Simulation summary

Compound, Symmetry, Method, Crystallographic density D_x [g/cm3], Crystal binding energy relative to isolated atoms [eV per atom], experiment
BiCuS2, P3m1, r2SCAN, 6.48, 3.36, "BiCuS2 (emplectite, Pnma): density 6.38 g/cm³"